Computed values

HSE06 gives RhCu6La7O21 (space group No. 2) a computed band gap with spin-orbit coupling of 0.92 eV.
HSE06 gives In2Se3 (space group No. 141) a computed band gap with spin-orbit coupling of 1.04 eV. In experiments on In2Se3 (phase not stated), the band gap is 1.36 eV.
HSE06 predicts that Zn5K12GeS12 (space group No. 1) has a computed band gap with spin-orbit coupling of 2.54 eV, a density of 2.55 g/cm³ and an energy above competing phases of 55 meV/atom.
r2SCANh predicts that Sn6RhGa16SbO40 (space group No. 1) has a computed band gap with spin-orbit coupling of 1.99 eV, a density of 5.91 g/cm³ and an energy above competing phases of 92 meV/atom.
HSEsol predicts that Sn7Cs24As2Te23 (space group No. 1) has a computed band gap with spin-orbit coupling of 1.59 eV and an energy above competing phases of 9 meV/atom.
HSE06+D3 gives GeSi11C12 (space group No. 6) a computed band gap with spin-orbit coupling of 3.05 eV, a density of 3.57 g/cm³ and an energy above competing phases of 31 meV/atom.
HSE06 gives Ga8SbAs7 (space group No. 216) a computed band gap with spin-orbit coupling of 0.78 eV.
HSE06 gives Ba4Mo3O15Se (space group No. 1) a computed band gap with spin-orbit coupling of 4.53 eV.
HSE06 predicts that SnAl23B8N32 (space group No. 1) has a computed band gap with spin-orbit coupling of 1.90 eV.
r2SCANh predicts that Ga16Al15Si2As31 (space group R3m) has a computed band gap with spin-orbit coupling of 0.73 eV and an energy above competing phases of 33 meV/atom.
HSEsol gives Mg5Cd3InSe9 (space group P1) a computed band gap with spin-orbit coupling of 0.85 eV, a density of 4.39 g/cm³ and an energy above competing phases of 66 meV/atom.
HSE06+D3 gives GeSi17C18 (space group No. 6) a computed band gap with spin-orbit coupling of 3.10 eV and an energy above competing phases of 22 meV/atom.
HSE06 predicts that Mo16RuMg7O56 (space group No. 1) has a computed band gap with spin-orbit coupling of 2.24 eV, a density of 3.46 g/cm³ and an energy above competing phases of 8 meV/atom.
r2SCANh predicts that HfCa11C24 (space group No. 12) has a computed band gap with spin-orbit coupling of 1.09 eV, a density of 2.68 g/cm³ and an energy above competing phases of 131 meV/atom.
HSE06 predicts that Mo4CdHgCa2O16 (space group No. 81) has a computed band gap with spin-orbit coupling of 3.45 eV.
r2SCANh predicts that W8Sb16O47S (space group No. 1) has a computed band gap with spin-orbit coupling of 2.14 eV, a density of 6.68 g/cm³ and an energy above competing phases of 19 meV/atom.